DFT results

1. ordered ZnS0.25Se0.75 in Amm2, -1.5% strain along [010], no Poisson relaxation: Stillinger-Weber (force field) strain energy per atom 1.930 meV atom⁻¹, uniaxial stress (tension positive) -1.917 GPa
2. CuCdGaS3 in Cm, P1 ordered phase, 57% dissimilar pairs: r2SCAN+D3(BJ) orientationally averaged effective hole mass (harmonic average) 0.421 m_e, energy relative to the Cm ordering 14.68 meV atom⁻¹
3. Ag2HfBr5I in I4mm: TASK (remark: doubtful) CBM effective mass 2.36 m_e
4. Zn3CdPb4As6Sb2 in P1: DFT-r2SCAN E_form -0.07 eV atom⁻¹
5. tetracyanoethylene (C6N4) in P21/c, -0.8% biaxial strain parallel to (010): DFT (LDA) calculated minimum vertical band gap 2.053 eV
6. Sn2Hg2S3Te in R3m: DFT-PBEsol E_form -0.13 eV atom⁻¹
7. CdZn4Se3Te2 in Cm: DFT (LDA) (remark: doubtful) orientationally averaged effective hole mass (harmonic average) 0.151 m_e
8. AgCu2AlTe4 in I-42m: r2SCAN+rVV10 mean atomic volume 27.2 Å³/atom